Calculated properties

amorphous In-Ga-Zn-O (In:Ga:Zn = 10:1:1), Zn atom (bonded to 4 O; 3.96 Å from the defect) at interstitial H (charge -1; as H on metal; nearest metals In at 1.8 Å, Zn at 2.2 Å, In at 2.8 Å, In at 3.2 Å and In at 3.2 Å) by LAK on r²SCAN geometries (remark: such values missed their lab check; a learned potential made the glass; usually not the lowest form at this charge; includes a lasting rearrangement of the glass) => electric quadrupole interaction constant C_Q(⁶⁷Zn) 15.0 MHz
titanium nitride (TiN) [No. 225], lanthanum diffusing by the vacancy mechanism, on Ti's site, paired with a vacancy of Ti by r2SCAN meta-GGA (remark: this method missed its lab check) => Q at fixed vacancy concentration 3.22 eV
InAl7N8 [Cm], Li on Al's site, an ordered alloy, on the 2a site with 4 N neighbours at a mean 1.91 Å by DD-RSH-CAM (remark: a lower state may be missing) => spectral width of the emission at T = 300 K (e⁻ capture, initial q = -1) 0.63 eV
chlorine-passivated Si(100)-2×1 surface with a single Cl on every dimer atom, S atom (in Cl2S, which has no bond to the surface; bonded to 2 Cl) of reacted SOCl2 (split into Cl2S (with no bond to the surface) and O (on Si)), coverage 0.85 per nm² by PBEsol ΔSCF on r²SCAN+rVV10 geometries (remark: not checked against measurements; other products may be lower; less sure, as electrons probably drifted into a level that the hole pulls down) => S 2p3/2 BE relative to that of S coordinated to O and 2 Cl in SOCl2 vapor -4.08 eV
β-Si3N4(0001) with 6.0 NH2/nm² and 6.0 NH/nm², band of the twist of CH2 bonded to C and Si (mixed with the rock of CH3 bonded to C; the higher in wavenumber of 2 such; one mode per cell) at the reacting site after the step N-H* + Si(nPr)Cl3 → N-Si(nPr)Cl2* + HCl, 1.5 nm² cell by GGA-PBEsol (remark: not checked against measurements; the product may have lower forms; rough, from few k-points) => total in-plane IR intensity per cell (both components added) 9.7 km/mol
OH-terminated GaN(0001) with H2O replacing OH on one in four of the top Ga atoms, Al atom (in C2H6Al; bonded to 2 C, and to 2 O of the surface) of the adsorbed product of the step O-H* + AlMe3 → O-AlMe2* + CH4, coverage 0.95 per nm² by HSE06 ΔSCF on r²SCAN+rVV10 geometries (remark: not checked against measurements; the slab has an unscreened polarization field; the surface is metastable, as it has a lower form; the product may have lower forms) => ΔBE(Al 2p3/2) vs. Al bonded to 3 C in AlMe3(g) -1.05 eV
amorphous In-Zn oxide (In:Zn = 2:1), Zn atom (bonded to 3 O and 1 H; to 4 O without the defect; 1.72 Å from the defect) at an O vacancy holding one H (charge +1; as H on metal; the missing O was bonded to 2 In and 2 Zn; nearest metals Zn at 1.8 Å, Zn at 2.0 Å, In at 2.1 Å, In at 3.0 Å and In at 3.7 Å) by HSE06 on r²SCAN geometries (remark: such values missed their lab check; a learned potential made the glass; includes a lasting rearrangement of the glass) => electric quadrupole interaction constant C_Q(⁶⁷Zn) 20.8 MHz
bare TiO2 rutile (110) surface, C atom (in C2H6Al; bonded to 3 H and Al; C-Al 1.95 Å) of the adsorbed product of the step AlMe3 → AlMe2* + Me*, coverage 0.87 per nm² by HSE06 ΔSCF on r²SCAN+rVV10 geometries (remark: its lab check passed, but had no case like this; the product may have lower forms) => C 1s binding energy (referenced to the vacuum level of the adsorbate-free surface, calibrated to one measured line) 288.49 eV
gaseous YCl(NEt2), name: chloro(diethylamido)yttrium by ωB97M-V//ωB97X-D3(BJ) (remark: not checked against measurements) => EA (adiabatic, to the rearranged anion) 1.01 eV
MoSi2 [I4/mmm], Co migration by the vacancy mechanism, on Mo's site, paired with a vacancy of Mo by r2SCAN meta-GGA => cobalt Bader net charge in the minimum-energy state -0.04 e, magnetic moment of Co in the lowest-energy state 1.38 Bohr magnetons, ground-state relaxation volume -6.1 Å³, minimum Co-Si distance in the ground state 2.55 Å, minimum Co-Mo distance in the ground state 3.16 Å
low-density a-InGaZnO4 (ρ = 5.53 g/cm³), Zn atom (bonded to 2 O; to 3 O without the defect; 1.39 Å from the defect) at an O vacancy with one H 3.2 Å away (charge -1; as H on metal; the missing O was bonded to 3 In and 1 Ga; the metals nearest to the vacant site are Zn at 1.4 Å, In at 1.8 Å, In at 2.3 Å, Ga at 3.0 Å and Ga at 3.5 Å) by LAK on r²SCAN geometries (remark: such values missed their lab check; a learned potential made the glass; metals trap two of the electrons, and in HSE06 such forms are almost never as stable as charge +1; includes a lasting rearrangement of the glass) => electric quadrupole interaction constant C_Q(⁶⁷Zn) 31.1 MHz
single W adatom on clean TaC(100) by transition-state theory on RPBE with r²SCAN+rVV10's prefactor (remark: the same calculation in r2SCAN+rVV10 missed its lab check on barriers) => rate constant k_hop(25 °C) per path, easiest direction 230000 s⁻¹, rate constant k_hop(100 °C) per path, easiest direction 6.8e+06 s⁻¹, rate constant k_hop(250 °C) per path, easiest direction 3.3e+08 s⁻¹, rate constant k_hop(400 °C) per path, easiest direction 2.9e+09 s⁻¹
amine-functionalized monoclinic HfO2(001) (3.8 bridging NH2 per nm², 3.8 bridging OH per nm²), band of the wag of NH2 bonded to two Hf (mixed with the twist of NH2 bonded to two Hf; 2 modes per cell) at the reacting site before the step N-H* + MoO2Cl2 → N-MoO2Cl* + HCl, 1.1 nm² cell by rev-vdW-DF2 (remark: such values missed their lab check in r2SCAN+rVV10) => intensity-weighted average harmonic wavenumber 710 cm-1
α-Al2O3 [R-3c], C on Al's site next to Ga on Al's site, charge +3, spin 1, about C1 symmetry, nucleus: O with 3 Al at 1.88 to 2.02 Å, with the most spin by HSE06 hybrid DFT => isotropic hyperfine parameter a for ¹⁷O -26.6 MHz, anisotropic ¹⁷O hyperfine coupling constant b (A∥ = a + 2b) -59.2 MHz, e²qQ/h for ¹⁷O -12.1 MHz, nuclear quadrupole coupling asymmetry η 0.19, Voronoi spin population of the atom 0.768 electrons, l = 0 projected spin population in the atom's PAW sphere 0.012 electrons
baddeleyite (zirconia), complex formed by aluminum substituting for zirconium and silicon substituting for zirconium (Al_Zr–Si_Zr), charge 0, spin 1/2, about C1 symmetry, nucleus: Si with 4 O at 1.64 to 1.66 Å, part of the defect, 2.89 Å from the atom with the most spin by HSE06 hybrid DFT (remark: a lower, rearranged state exists) => Voronoi spin population of the atom -0.005 electrons, l = 0 projected spin population in the atom's PAW sphere -0.002 electrons, PAW-sphere p spin population of the atom -0.004 electrons, d-orbital spin population in the atom's PAW sphere 0.001 electrons
indium phosphide (InP), palladium substituting for indium (Pd_In), net spin 3 μB at charge 0 and 2 μB at charge -1 by HISS (remark: the spin is unsure; this method missed its lab check) => trap level Et − Ev (0/1−) 0.77 eV, trap depth Ec − Et (0/1−) 0.95 eV
clean Ti(0001), reaction SiH4 → SiH3* + H* (dissociative adsorption), 1.19 nm² cell by rev-vdW-DF2//r²SCAN+rVV10 (remark: not checked against measurements; its electronic state is in doubt; other bonds change too; r2SCAN+rVV10's magnetism here may be an artefact) => ΔE_rxn from the separated reactants to the product -4.42 eV
zincblende silicon carbide, tin substituting for carbon (Sn_C), charge +2, 2 unpaired electrons by GGA-PBEsol (remark: rough, as its electronic state depends on the k-points) => separation between the tin atom and each of its 4 nearest silicon atoms 2.34 Å, stretching force constant between tin and each of its 4 nearest silicon atoms 13.2 eV/Å²
subsurface interstitial B under the Si/Ti-terminated TiSi(210) surface, axes b < c < a, 1.0 B atoms/nm², most stable site 2.15 to 4.3 Å deep by rev-vdW-DF2 (remark: this method missed its lab check on pure metals) => formation energy of absorbed B from gas-phase BH3 with 3/2 H2(g) as by-product (negative means exothermic) -0.10 eV, ΔE vs. B(ads) -0.57 eV
cuprite cuprous oxide, complex formed by zinc substituting for copper and the hydrogen interstitial (Zn_Cu–H_i), charge 0, atom: Zn with 1 H at 1.62 Å and 2 O at 1.91 to 1.95 Å, part of the defect by r²SCAN ΔSCF (remark: such values missed their lab check, which had only other elements) => initial-state Zn 2p binding-energy shift with respect to the Zn_Cu defect with charge +1 -1.31 eV
single interstitial Co atom in a-HfAl2O5, charge 0, mean over cells' lowest sites by DD-PBE0 on r²SCAN geometries (remark: not checked against measurements; a learned potential made the glass; the glass settled further in some cells) => E_sol (ref. free Co atom) -1.04 eV
reaction of the HF2⁻ anion with Si(OH)3–N(CH3)SiH3 (model compound for SiCN) that cleaves the Si–N linkage in water, 3 further explicit waters, etchant at 1 mol/L, associative path by PBE0-D3(BJ)/SMD//B3LYP-D4 (remark: this method missed its lab check; the change with temperature is unreliable; ωB97M-V's Si-N barriers are far below those from measured etch rates) => log10 of the per-bond transition state theory rate in s⁻¹ at 80 °C in 1 M etchant 2.6
thermal ALD of Rh on Rh(111) from RhH(PF3)4, then O3, then H2, doses: 10 Pa for 2 s then 100 Pa for 10 s then 100 Pa for 10 s, with 5 s purges by a mean-field microkinetic model on r²SCAN+rVV10//rev-vdW-DF2 (worse than guessing on published processes) (remark: this model missed its lab check; the slab's lower magnetic state isn't used; no growth of Rh; that may be false, as this functional puts deposition too far uphill; the precursor alone deposits more if its residues can form a compound; a gap in growth may be false, as a full layer can jam in the model) => net Rh GPC at 400 °C 0.14 atoms/nm²
amorphous GaZnO_x (Ga/Zn = 1/2), H atom (of a hydroxyl; nearest O at 0.996 and 1.68 Å; its O has Zn at 2.00 Å (which has 4 O), Zn at 2.06 Å (4 O), Ga at 2.12 Å (3 O)) at interstitial H (charge -1; as a hydroxyl; nearest metals Zn at 2.5 Å, Ga at 2.5 Å, Zn at 2.6 Å, Ga at 2.7 Å and Zn at 2.8 Å) by r2SCAN meta-GGA (remark: such values missed their lab check, which had only other elements; a learned potential made the glass; it may ionize in a larger cell; metals trap two of the electrons, and in HSE06 such forms are almost never as stable as charge +1) => ²H NMR quadrupolar coupling parameter C_Q 0.204 MHz, asymmetry parameter of the nuclear quadrupole interaction 0.04